{"formula": "phenacite-type germanium nitride", "case": "Ir_Ge defect, 1 in 18", "xc": "GGA-PBEsol", "total magnetic moment per cell [Bohr magnetons]": 1, "largest local magnetic moment (spin contribution) [Bohr magnetons]": 0.329}
{"formula": "Rb2AgAuH6", "sg": "I4/mmm", "case": "neutral Rb vacancy, 40-atom cell, from the pure elements", "xc": "r2SCAN+D3(BJ)", "ΔEf [eV]": 3.70}